Computed values

- ordered Cs0.5K0.5MgSb0.25As0.75 in No. 107: PBEsol (remark: doubtful) average high-frequency dielectric constant 7.387, mean long-wavelength refractive index 2.718
- K2PRb in No. 225, phosphorus-site sulfur (S_P), site fraction 1/8: PBEsol (remark: doubtful) ΔE_sub -0.7 eV
- BeCd4MgS3Te3 in No. 8: HSE06 (remark: doubtful: it includes the strain energy of another functional's geometry) mixing energy relative to Cd5BeS3Te3 and Mg5BeS3Te3 in the Cm structure 1.746 meV per atom
- CuH2O5Se in No. 2, neutral interstitial fluorine (F_i), calculated in a cell of 36 atoms: r2SCAN total magnetization of the cell 5 μ_B, largest atomic spin magnetic moment 0.943 μ_B